Relaxed structures from a DFT study of Mn on B's site in BN (F-43m)

They can include metastable forms and reference structures, such as a clean host or a free molecule. Learned potentials proposed many of the starting structures, and made any amorphous part.

A periodic cell (B107MnN108, charge -1, net moment 5 μB), relaxed in HSE06:
216
Lattice="0 10.8294 0 -10.8294 0 0 0 0 10.8294" pbc="T T T"
B -9.022 1.805 0
B -5.415 1.805 0
B -1.807 1.805 0
B -7.217 3.612 0.003
B 0 3.612 0
B -9.022 5.418 0.003
B -5.415 5.416 0
B -7.218 7.22 0
B -3.611 7.22 0
B 0 7.22 0
B -5.415 9.023 0
B -1.807 9.022 0.003
B -3.613 10.827 0.003
B 0 10.827 0
N -9.924 0.899 0.899
N -6.308 0.9 0.893
N -2.712 0.901 0.899
N -8.118 2.709 0.899
N -4.522 2.709 0.893
N -0.906 2.71 0.899
N -9.926 4.517 0.899
N -6.317 4.515 0.903
N -2.715 4.52 0.894
N -8.119 6.317 0.903
N -4.514 6.319 0.9
N -0.905 6.326 0.893
N -9.925 8.113 0.893
N -6.315 8.12 0.9
N -2.71 8.122 0.903
N -8.115 9.919 0.894
N -4.512 9.924 0.903
N -0.904 9.922 0.899
B -1.802 0.003 1.806
B -7.204 1.8 1.79
B -3.625 1.81 1.79
B 0 1.805 1.805
B -9.027 3.607 1.806
B -5.418 3.612 1.802
B -1.815 3.62 1.79
B -7.221 5.414 1.806
B -3.614 5.419 1.801
B -0.005 5.43 1.79
B -9.022 7.216 1.802
B -5.415 7.22 1.804
B -1.807 7.223 1.802
B -10.825 9.009 1.79
B -7.215 9.02 1.801
B -3.609 9.026 1.806
B -9.014 10.819 1.79
B -5.411 10.827 1.802
N -8.08 0.896 2.666
N -4.516 0.901 2.703
N -0.9 0.904 2.7
N -9.929 2.705 2.7
N -6.314 2.709 2.703
N -2.749 2.714 2.666
N -8.123 4.512 2.708
N -4.521 4.52 2.7
N -0.909 4.554 2.666
N -9.926 6.32 2.703
N -6.317 6.317 2.705
N -2.715 6.326 2.7
N -8.115 8.113 2.7
N -4.512 8.122 2.705
N -0.904 8.119 2.703
N -9.921 9.885 2.666
N -6.308 9.919 2.7
N -2.707 9.927 2.708
B -3.608 0.003 3.612
B -8.993 1.77 3.578
B -5.415 1.805 3.608
B -1.837 1.839 3.578
B -7.221 3.607 3.613
B -3.624 3.62 3.599
B -0.034 3.642 3.578
B -9.027 5.413 3.613
B -5.418 5.418 3.608
B -1.815 5.429 3.6
B -7.217 7.217 3.608
B -3.613 7.223 3.608
B 0 7.22 3.608
B -9.014 9.01 3.599
B -5.411 9.022 3.608
B -1.802 9.026 3.613
B -10.795 10.797 3.578
B -7.205 10.819 3.599
N -9.759 0.734 4.344
N -1.071 2.876 4.344
N -6.313 0.899 4.509
N -2.715 0.904 4.514
N -8.115 2.705 4.515
N -4.516 2.71 4.509
N -9.929 4.52 4.515
N -6.314 4.517 4.511
N -2.749 4.554 4.506
N -8.118 6.32 4.511
N -4.522 6.326 4.51
N -0.906 6.321 4.509
N -9.924 8.118 4.509
N -6.308 8.113 4.51
N -2.712 8.119 4.511
N -8.08 9.885 4.506
N -4.516 9.922 4.511
N -0.9 9.919 4.514
B -7.219 1.805 5.415
B -3.61 1.805 5.415
Mn 0 1.805 5.415
B -8.993 3.642 5.449
B -5.415 3.612 5.415
B -1.837 3.642 5.38
B -7.204 5.43 5.42
B -3.625 5.43 5.41
B 0 5.415 5.415
B -9.022 7.22 5.415
B -5.415 7.22 5.415
B -1.807 7.22 5.415
B -7.204 9.009 5.41
B -3.625 9.009 5.419
B 0 9.024 5.415
B -8.992 10.797 5.38
B -5.415 10.827 5.415
B -1.837 10.798 5.449
N -8.115 0.904 6.315
N -4.516 0.899 6.32
N -6.313 2.71 6.32
N -2.715 2.705 6.315
N -4.516 4.517 6.319
N -0.9 4.519 6.315
N -8.08 4.554 6.324
N -9.924 6.321 6.32
N -6.308 6.326 6.319
N -2.712 6.32 6.319
N -8.118 8.119 6.319
N -4.522 8.113 6.319
N -0.905 8.118 6.32
N -9.929 9.919 6.315
N -6.314 9.922 6.319
N -2.749 9.885 6.324
N -1.071 0.734 6.486
N -9.759 2.876 6.486
B -7.221 0.003 7.217
B -5.415 1.805 7.222
B -7.205 3.62 7.23
B -3.608 3.607 7.217
B -9.014 5.429 7.23
B -5.411 5.418 7.222
B -1.802 5.413 7.217
B -7.217 7.223 7.222
B -3.613 7.216 7.222
B 0 7.22 7.222
B -9.027 9.026 7.217
B -5.418 9.022 7.222
B -1.815 9.01 7.23
B -3.624 10.819 7.23
B -8.992 1.839 7.252
B -1.837 1.77 7.251
B -10.795 3.642 7.252
B -0.034 10.798 7.252
N -9.929 0.904 8.13
N -6.314 0.901 8.127
N -4.516 2.709 8.127
N -0.9 2.705 8.13
N -6.308 4.52 8.13
N -2.707 4.512 8.122
N -8.115 6.326 8.13
N -4.512 6.317 8.125
N -0.904 6.32 8.127
N -9.926 8.119 8.127
N -6.317 8.122 8.125
N -2.715 8.113 8.13
N -8.123 9.927 8.122
N -4.521 9.919 8.13
N -2.749 0.896 8.164
N -8.08 2.714 8.164
N -9.921 4.554 8.164
N -0.909 9.885 8.164
B -9.027 0.003 9.023
B -7.204 1.81 9.04
B -3.625 1.8 9.04
B 0 1.805 9.025
B -9.014 3.62 9.039
B -5.411 3.612 9.028
B -1.802 3.607 9.023
B -10.825 5.43 9.04
B -7.215 5.419 9.029
B -3.608 5.413 9.023
B -9.022 7.223 9.028
B -5.415 7.22 9.026
B -1.807 7.217 9.028
B -7.221 9.026 9.023
B -3.614 9.02 9.029
B -0.005 9.009 9.04
B -5.418 10.827 9.028
B -1.815 10.819 9.039
N -8.118 0.901 9.93
N -4.522 0.9 9.936
N -0.906 0.899 9.931
N -9.924 2.71 9.931
N -6.308 2.709 9.936
N -2.712 2.709 9.93
N -8.115 4.52 9.936
N -4.512 4.515 9.927
N -0.904 4.517 9.93
N -9.925 6.326 9.936
N -6.315 6.319 9.929
N -2.71 6.317 9.927
N -8.119 8.122 9.927
N -4.514 8.12 9.929
N -0.905 8.113 9.936
N -9.926 9.922 9.93
N -6.317 9.924 9.927
N -2.715 9.919 9.936
B -3.613 3.612 10.826
B -1.807 5.418 10.826
B -9.022 9.022 10.826
B -7.217 10.827 10.826

A periodic cell (B107MnN108, net moment 4 μB), relaxed in HSE06:
216
Lattice="0 10.8294 0 -10.8294 0 0 0 0 10.8294" pbc="T T T"
B -7.22 0 0
B -9.029 1.805 -0.001
B -5.41 1.805 0
Mn -1.801 1.804 0.001
B -7.219 3.61 0
B -10.806 3.654 0.023
B -9.012 5.428 0.003
B -1.804 5.424 0
B -10.826 7.22 0
B -7.219 7.22 0
B -3.613 7.22 0
B -5.428 9.012 0.003
B -1.805 9.015 0
B -3.633 10.786 0.025
N -9.938 0.907 0.898
N -6.317 0.901 0.904
N -8.123 2.708 0.903
N -4.502 2.703 0.899
N -9.899 4.544 0.909
N -6.317 4.513 0.903
N -2.707 4.527 0.906
N -8.115 6.322 0.904
N -4.517 6.321 0.904
N -0.9 6.322 0.906
N -9.922 8.119 0.904
N -6.325 8.116 0.904
N -2.71 8.117 0.906
N -8.122 9.927 0.903
N -4.541 9.895 0.909
N -0.903 9.913 0.904
N -2.821 0.74 1.065
N -0.794 2.872 1.061
B -9.028 0.001 1.804
B -10.808 1.829 1.847
B -7.22 1.805 1.805
B -3.633 1.78 1.848
B -9.013 3.618 1.812
B -5.411 3.609 1.805
B -10.822 5.432 1.817
B -7.216 5.416 1.807
B -3.613 5.422 1.808
B -9.02 7.221 1.807
B -5.419 7.218 1.807
B -1.805 7.22 1.809
B -10.827 9.018 1.807
B -7.223 9.023 1.807
B -3.617 9.007 1.817
B -5.427 10.821 1.813
B -1.792 3.663 1.858
B -1.821 10.777 1.857
N -8.122 0.902 2.708
N -4.541 0.896 2.739
N -0.903 0.9 2.721
N -9.901 2.714 2.737
N -6.318 2.707 2.708
N -2.708 2.71 2.722
N -8.116 4.516 2.712
N -4.513 4.513 2.708
N -0.9 4.555 2.75
N -9.92 6.324 2.713
N -6.318 6.317 2.709
N -2.71 6.322 2.713
N -8.122 8.122 2.709
N -4.52 8.115 2.714
N -0.9 8.117 2.713
N -9.927 9.926 2.708
N -6.324 9.922 2.712
N -2.71 9.884 2.75
B -9.012 1.808 3.622
B -5.428 1.802 3.623
B -1.805 1.805 3.619
B -10.823 3.622 3.627
B -7.216 3.612 3.611
B -3.613 3.612 3.616
B -9.02 5.418 3.613
B -5.416 5.415 3.61
B -1.803 5.434 3.629
B -10.826 7.222 3.614
B -7.22 7.22 3.611
B -3.614 7.218 3.615
B -9.023 9.024 3.61
B -5.42 9.021 3.613
B -1.807 9.005 3.629
B -10.827 10.828 3.616
B -7.223 10.828 3.611
B -3.617 10.817 3.627
N -9.922 0.901 4.516
N -6.325 0.901 4.518
N -2.71 0.899 4.517
N -8.115 2.709 4.517
N -4.518 2.708 4.516
N -0.9 2.71 4.517
N -9.92 4.518 4.519
N -6.318 4.514 4.512
N -2.71 4.518 4.517
N -8.12 6.318 4.514
N -4.516 6.317 4.513
N -0.9 6.326 4.522
N -9.923 8.122 4.512
N -6.319 8.12 4.514
N -2.71 8.112 4.522
N -8.122 9.925 4.512
N -4.52 9.921 4.52
N -0.9 9.922 4.517
B -10.826 1.805 5.414
B -7.219 1.805 5.415
B -3.613 1.805 5.415
B -9.02 3.612 5.416
B -5.419 3.612 5.413
B -1.805 3.614 5.415
B -10.826 5.419 5.417
B -7.219 5.416 5.415
B -3.613 5.419 5.413
B -9.022 7.22 5.415
B -5.417 7.219 5.415
B -1.805 7.219 5.415
B -10.826 9.02 5.413
B -7.22 9.023 5.415
B -3.614 9.02 5.417
B -9.02 10.827 5.413
B -5.419 10.827 5.416
B -1.805 10.825 5.414
N -8.115 0.901 6.312
N -4.517 0.901 6.314
N -0.9 0.899 6.313
N -9.921 2.709 6.313
N -6.324 2.709 6.313
N -2.71 2.71 6.313
N -8.121 4.514 6.318
N -4.519 4.518 6.311
N -0.9 4.518 6.312
N -9.923 6.317 6.317
N -6.319 6.318 6.316
N -2.709 6.326 6.309
N -8.12 8.121 6.316
N -4.516 8.122 6.317
N -0.9 8.113 6.308
N -9.92 9.921 6.31
N -6.318 9.925 6.318
N -2.71 9.921 6.312
B -9.012 1.802 7.207
B -5.426 1.807 7.208
B -1.804 1.805 7.21
B -10.826 3.612 7.212
B -7.222 3.612 7.218
B -3.616 3.622 7.203
B -9.023 5.415 7.219
B -5.419 5.418 7.217
B -1.806 5.434 7.201
B -10.826 7.218 7.215
B -7.219 7.22 7.219
B -3.613 7.221 7.215
B -9.02 9.021 7.216
B -5.416 9.024 7.219
B -1.803 9.005 7.2
B -10.822 10.817 7.202
B -7.216 10.828 7.218
B -3.613 10.827 7.213
N -9.899 0.896 8.091
N -6.317 0.902 8.122
N -2.707 0.899 8.108
N -8.122 2.708 8.121
N -4.537 2.713 8.094
N -0.902 2.71 8.107
N -9.926 4.513 8.121
N -6.323 4.516 8.118
N -2.709 4.553 8.081
N -8.121 6.317 8.121
N -4.519 6.323 8.117
N -0.9 6.322 8.117
N -9.92 8.115 8.116
N -6.318 8.122 8.121
N -2.71 8.117 8.117
N -8.116 9.923 8.118
N -4.513 9.926 8.121
N -0.9 9.884 8.08
B -5.411 0 9.025
B -10.806 1.782 8.98
B -7.219 1.805 9.024
B -3.631 1.825 8.983
B -9.027 3.61 9.025
B -5.426 3.617 9.017
B -1.815 3.663 8.972
B -10.826 5.422 9.022
B -7.222 5.416 9.023
B -3.616 5.431 9.013
B -9.02 7.218 9.022
B -5.419 7.221 9.022
B -1.805 7.22 9.02
B -10.823 9.008 9.012
B -7.216 9.023 9.023
B -3.613 9.018 9.023
B -9.013 10.822 9.016
B -1.792 10.776 8.971
N -0.794 0.744 9.763
N -2.809 2.864 9.77
N -8.123 0.902 9.926
N -4.502 0.906 9.932
N -9.936 2.703 9.931
N -6.316 2.708 9.926
N -8.122 4.513 9.927
N -4.537 4.541 9.921
N -0.902 4.527 9.924
N -9.921 6.321 9.926
N -6.324 6.322 9.926
N -2.71 6.321 9.924
N -8.115 8.117 9.926
N -4.518 8.118 9.926
N -0.9 8.118 9.924
N -9.901 9.897 9.92
N -6.318 9.926 9.927
N -2.708 9.913 9.925
B -3.631 3.652 10.809
B -5.426 5.427 10.827
B -9.012 9.012 10.827
B -10.808 10.787 10.806

A periodic cell (B107MnN108, charge +1, net moment 1 μB), relaxed in HSE06:
216
Lattice="0 10.8294 0 -10.8294 0 0 0 0 10.8294" pbc="T T T"
B -9.017 1.805 0
B -5.423 1.805 0
B -7.22 3.613 0
B -3.649 3.649 0.001
B -9.013 5.426 -0.001
B -5.426 5.426 0.001
B -1.805 5.423 0
B -10.827 7.22 0
B -7.22 7.22 0
B -3.613 7.22 0
B -9.013 9.013 0.001
B -5.426 9.013 -0.001
B -1.805 9.017 0
B -10.791 10.79 0.001
B -7.22 10.827 0
B -3.648 10.791 -0.001
N -9.924 0.902 0.904
N -6.318 0.901 0.904
N -8.121 2.708 0.904
N -4.516 2.707 0.904
N -9.909 4.53 0.906
N -6.319 4.514 0.904
N -2.708 4.515 0.904
N -8.119 6.321 0.903
N -4.515 6.319 0.904
N -0.902 6.318 0.904
N -9.925 8.12 0.904
N -6.321 8.118 0.903
N -2.708 8.121 0.904
N -8.12 9.924 0.904
N -4.53 9.909 0.906
N -0.902 9.924 0.904
N -2.805 0.805 1.019
N -0.804 2.806 1.02
B -7.22 1.805 1.808
B -9.011 3.615 1.812
B -5.423 3.616 1.811
B -10.824 5.428 1.812
B -7.219 5.418 1.807
B -3.616 5.422 1.811
B -9.021 7.22 1.807
B -5.418 7.219 1.807
B -1.805 7.22 1.808
B -10.823 9.017 1.811
B -7.22 9.021 1.807
B -3.615 9.012 1.812
B -9.017 10.823 1.811
B -5.428 10.824 1.812
B -10.786 1.804 1.853
B -3.654 1.805 1.853
B -1.806 3.654 1.853
B -1.804 10.786 1.853
N -8.12 0.901 2.71
N -4.535 0.9 2.731
N -0.9 0.899 2.718
N -9.905 2.71 2.732
N -6.32 2.708 2.71
N -2.71 2.71 2.718
N -8.119 4.515 2.71
N -4.514 4.514 2.709
N -0.9 4.535 2.732
N -9.924 6.32 2.71
N -6.318 6.318 2.709
N -2.709 6.32 2.71
N -8.122 8.121 2.709
N -4.516 8.119 2.71
N -0.901 8.119 2.71
N -9.925 9.925 2.71
N -6.321 9.924 2.71
N -2.71 9.905 2.731
B -9.011 1.804 3.624
B -5.428 1.805 3.624
B -1.805 1.805 3.621
B -10.823 3.617 3.625
B -7.219 3.613 3.613
B -3.617 3.616 3.62
B -9.021 5.418 3.613
B -5.418 5.418 3.612
B -1.806 5.429 3.624
B -10.826 7.22 3.613
B -7.22 7.22 3.611
B -3.613 7.219 3.613
B -9.022 9.022 3.612
B -5.418 9.021 3.613
B -1.804 9.011 3.624
B -10.823 10.823 3.62
B -7.22 10.827 3.613
B -3.617 10.823 3.625
N -9.923 0.901 4.516
N -6.322 0.901 4.517
N -2.709 0.901 4.515
N -8.117 2.708 4.517
N -4.517 2.709 4.516
N -0.901 2.709 4.515
N -9.923 4.516 4.516
N -6.318 4.514 4.513
N -2.709 4.516 4.516
N -8.121 6.318 4.513
N -4.514 6.318 4.513
N -0.901 6.322 4.517
N -9.925 8.121 4.513
N -6.318 8.121 4.513
N -2.709 8.117 4.517
N -8.121 9.925 4.513
N -4.516 9.923 4.516
N -0.901 9.923 4.516
B -10.825 1.805 5.415
B -7.22 1.805 5.415
B -3.614 1.805 5.415
B -9.02 3.613 5.415
B -5.419 3.613 5.414
B -1.805 3.614 5.415
B -10.826 5.419 5.415
B -7.22 5.417 5.415
B -3.613 5.419 5.414
B -9.022 7.22 5.415
B -5.417 7.22 5.415
B -1.805 7.22 5.415
B -10.826 9.02 5.414
B -7.22 9.023 5.415
B -3.613 9.02 5.415
B -9.02 10.826 5.414
B -5.419 10.826 5.415
B -1.805 10.825 5.415
N -8.117 0.901 6.313
N -4.516 0.901 6.314
N -0.901 0.901 6.315
N -9.923 2.709 6.314
N -6.322 2.708 6.313
N -2.709 2.709 6.315
N -8.121 4.514 6.317
N -4.516 4.516 6.313
N -0.901 4.516 6.314
N -9.925 6.318 6.317
N -6.318 6.318 6.317
N -2.709 6.322 6.313
N -8.121 8.121 6.317
N -4.514 8.121 6.317
N -0.901 8.117 6.313
N -9.923 9.923 6.313
N -6.318 9.925 6.317
N -2.709 9.923 6.314
B -9.011 1.806 7.205
B -5.428 1.804 7.206
B -1.805 1.805 7.208
B -10.823 3.617 7.209
B -7.221 3.613 7.216
B -3.617 3.617 7.204
B -9.022 5.418 7.217
B -5.418 5.418 7.217
B -1.804 5.429 7.205
B -10.826 7.219 7.216
B -7.22 7.22 7.218
B -3.613 7.221 7.216
B -9.021 9.021 7.217
B -5.418 9.022 7.217
B -1.806 9.011 7.206
B -10.822 10.823 7.204
B -7.219 10.827 7.216
B -3.616 10.823 7.209
N -9.905 0.9 8.098
N -6.32 0.901 8.12
N -2.71 0.9 8.112
N -8.12 2.709 8.119
N -4.535 2.71 8.098
N -0.9 2.71 8.112
N -9.925 4.514 8.12
N -6.321 4.515 8.119
N -2.71 4.535 8.098
N -8.122 6.318 8.121
N -4.516 6.321 8.119
N -0.901 6.319 8.12
N -9.924 8.119 8.119
N -6.318 8.121 8.121
N -2.709 8.12 8.12
N -8.119 9.924 8.119
N -4.514 9.925 8.12
N -0.9 9.904 8.098
B -10.785 1.805 8.976
B -7.22 1.805 9.021
B -3.654 1.804 8.977
B -9.017 3.616 9.018
B -5.428 3.615 9.017
B -1.804 3.654 8.976
B -10.823 5.423 9.019
B -7.22 5.418 9.022
B -3.615 5.428 9.017
B -9.021 7.219 9.022
B -5.418 7.22 9.022
B -1.805 7.22 9.021
B -10.824 9.011 9.017
B -7.219 9.021 9.022
B -3.616 9.017 9.019
B -9.011 10.824 9.017
B -5.422 10.823 9.019
B -1.806 10.785 8.977
N -0.804 0.803 9.81
N -2.807 2.806 9.81
N -8.121 0.901 9.926
N -4.516 0.902 9.926
N -9.924 2.707 9.926
N -6.318 2.708 9.926
N -8.12 4.514 9.926
N -4.53 4.53 9.923
N -0.903 4.515 9.926
N -9.925 6.319 9.926
N -6.321 6.321 9.926
N -2.708 6.318 9.926
N -8.118 8.118 9.926
N -4.515 8.12 9.926
N -0.902 8.121 9.926
N -9.909 9.909 9.923
N -6.319 9.924 9.926
N -2.708 9.924 9.926
Mn -1.804 1.806 10.828
B -10.79 3.649 10.828

A periodic cell (B107MnN108, charge +2, net moment 2 μB), relaxed in HSE06:
216
Lattice="0 10.8294 0 -10.8294 0 0 0 0 10.8294" pbc="T T T"
B -7.205 0 0
B -3.625 0 0
B -5.415 1.809 0
B -1.859 1.858 0.022
B -3.624 3.624 0.004
B 0 3.625 0
B -9.02 5.415 0
B -5.415 5.415 0.001
B -1.809 5.415 0
B -7.205 7.205 0.004
B 0 7.204 0
B -8.972 8.971 0.022
B -5.415 9.02 0
N -6.316 0.903 0.903
N -2.715 0.906 0.906
N -8.106 2.723 0.904
N -4.516 2.711 0.905
N -0.906 2.714 0.906
N -9.927 4.513 0.903
N -6.314 4.515 0.903
N -2.711 4.515 0.905
N -8.119 6.314 0.905
N -4.515 6.314 0.903
N -0.903 6.316 0.903
N -9.923 8.115 0.906
N -6.314 8.119 0.905
N -2.723 8.106 0.904
N -8.115 9.923 0.906
N -4.513 9.926 0.903
N -9.831 0.999 1.001
N -0.996 9.833 0.996
B -5.415 0 1.809
B -7.205 1.81 1.81
B -3.625 1.816 1.817
B -9.019 3.625 1.81
B -5.415 3.615 1.809
B -1.817 3.625 1.817
B -7.215 5.414 1.809
B -3.615 5.415 1.809
B 0 5.415 1.809
B -9.013 7.204 1.817
B -5.414 7.215 1.809
B -1.81 7.205 1.81
B -7.204 9.013 1.817
B -3.624 9.019 1.81
B -1.858 0.021 1.858
B -0.022 1.858 1.859
B -10.808 8.972 1.858
B -8.972 10.808 1.859
N -8.106 0.904 2.724
N -4.516 0.904 2.711
N -0.906 0.906 2.715
N -9.925 2.724 2.724
N -6.316 2.709 2.71
N -2.711 2.711 2.711
N -8.12 4.514 2.71
N -4.513 4.513 2.709
N -0.905 4.515 2.711
N -9.925 6.314 2.711
N -6.316 6.316 2.709
N -2.709 6.316 2.709
N -8.119 8.118 2.711
N -4.514 8.12 2.709
N -0.904 8.106 2.723
N -9.923 9.923 2.715
N -6.314 9.925 2.711
N -2.723 9.925 2.723
B -3.624 0.004 3.624
B 0 0 3.625
B -9.019 1.81 3.625
B -5.415 1.809 3.615
B -1.817 1.816 3.625
B -7.217 3.613 3.613
B -3.615 3.615 3.615
B -0.004 3.624 3.624
B -9.021 5.414 3.615
B -5.415 5.415 3.612
B -1.809 5.415 3.615
B -10.826 7.205 3.624
B -7.214 7.214 3.615
B -3.613 7.217 3.613
B -9.013 9.013 3.625
B -5.414 9.021 3.615
B -1.81 9.019 3.624
B -7.205 10.825 3.624
N -9.927 0.903 4.513
N -6.314 0.903 4.516
N -2.711 0.904 4.516
N -8.12 2.709 4.514
N -4.513 2.709 4.513
N -0.905 2.711 4.516
N -9.926 4.515 4.516
N -6.317 4.513 4.513
N -2.709 4.513 4.513
N -8.12 6.316 4.513
N -4.513 6.317 4.513
N -0.903 6.314 4.515
N -9.925 8.119 4.516
N -6.316 8.12 4.513
N -2.709 8.12 4.514
N -8.119 9.925 4.516
N -4.515 9.926 4.515
N -0.903 9.926 4.513
B -9.02 0 5.415
B -5.415 -0.001 5.415
B -1.809 0 5.415
B -7.215 1.809 5.414
B -3.615 1.809 5.415
B 0 1.809 5.415
B -9.021 3.615 5.414
B -5.415 3.612 5.415
B -1.809 3.615 5.415
B -7.217 5.415 5.415
B -3.612 5.415 5.415
B -0.001 5.415 5.415
B -9.021 7.215 5.415
B -5.415 7.217 5.415
B -1.809 7.215 5.414
B -7.215 9.021 5.415
B -3.615 9.021 5.414
B 0 9.02 5.415
N -8.119 0.904 6.314
N -4.516 0.903 6.314
N -0.903 0.903 6.316
N -9.925 2.71 6.314
N -6.316 2.709 6.316
N -2.709 2.709 6.316
N -8.12 4.513 6.316
N -4.513 4.513 6.317
N -0.903 4.515 6.314
N -9.926 6.314 6.314
N -6.317 6.317 6.317
N -2.709 6.316 6.316
N -8.12 8.12 6.316
N -4.513 8.12 6.316
N -0.905 8.119 6.314
N -9.927 9.926 6.316
N -6.314 9.926 6.314
N -2.711 9.925 6.314
B -7.205 0.004 7.205
B 0 0 7.205
B -9.013 1.816 7.204
B -5.414 1.809 7.215
B -1.81 1.81 7.205
B -10.826 3.624 7.205
B -7.214 3.615 7.214
B -3.613 3.613 7.217
B -9.021 5.415 7.215
B -5.415 5.415 7.217
B -1.809 5.414 7.215
B -7.217 7.217 7.217
B -3.615 7.214 7.214
B -0.004 7.205 7.205
B -9.019 9.019 7.205
B -5.415 9.021 7.215
B -1.817 9.013 7.204
B -3.624 10.825 7.205
N -9.924 0.906 8.116
N -6.314 0.904 8.119
N -2.724 0.904 8.106
N -8.119 2.711 8.119
N -4.514 2.709 8.12
N -0.904 2.723 8.106
N -9.925 4.515 8.119
N -6.316 4.513 8.12
N -2.709 4.514 8.12
N -8.12 6.315 8.12
N -4.513 6.316 8.12
N -0.905 6.314 8.119
N -9.925 8.106 8.106
N -6.316 8.12 8.12
N -2.711 8.118 8.119
N -8.106 9.925 8.106
N -4.516 9.925 8.119
N -0.906 9.923 8.115
B -8.971 0.021 8.971
B -5.415 0 9.02
B -7.204 1.816 9.013
B -3.625 1.81 9.019
B -10.809 1.858 8.971
B -9.013 3.625 9.013
B -5.414 3.615 9.021
B -1.81 3.625 9.019
B -7.215 5.415 9.021
B -3.615 5.414 9.021
B 0 5.415 9.02
B -9.019 7.204 9.019
B -5.415 7.215 9.021
B -1.817 7.204 9.013
B -7.205 9.019 9.019
B -3.625 9.013 9.013
B -0.022 8.971 8.972
B -1.859 10.808 8.972
N -1.001 0.999 9.831
N -9.831 9.829 9.831
N -8.116 0.906 9.924
N -4.513 0.903 9.927
N -9.924 2.714 9.924
N -6.314 2.71 9.925
N -2.724 2.724 9.925
N -8.119 4.515 9.925
N -4.516 4.515 9.926
N -0.903 4.513 9.927
N -9.927 6.316 9.927
N -6.314 6.314 9.926
N -2.711 6.314 9.925
N -8.106 8.106 9.925
N -4.516 8.119 9.925
N -0.906 8.115 9.923
N -6.316 9.926 9.927
N -2.715 9.923 9.923
Mn -10.827 0.003 10.827
B -8.971 1.858 10.809
B -7.205 3.624 10.826
B -3.624 7.205 10.826
B -1.858 8.972 10.808
